Computed values

## the reaction CuCl* → Cu* + Cl* on Cu(111)
harmonic transition-state theory on rev-vdW-DF2 results
remark: this method missed its lab check on barriers; it probably has a faster way to split
log10(k1/s⁻¹), forward step, T = 200 °C: 10.5
log10(k1/s⁻¹), forward step, T = 300 °C: 10.9
log10(k1/s⁻¹), forward step, T = 400 °C: 11.1
lg(k_rev/s⁻¹) at 300 °C, site-normalised, unit coverages: 11.4
log10 of the reaction probability per gas-surface collision at 300 °C: 0.0